Calculated properties

Br<sub>6</sub>GeZn in R3, No. 146 | PBE+D3(BJ) | CBM effective mass 0.55 m_0
C<sub>5</sub>Si<sub>6</sub>Sn in P31m, No. 157 | PBEsol | CBM effective mass 0.44 m_0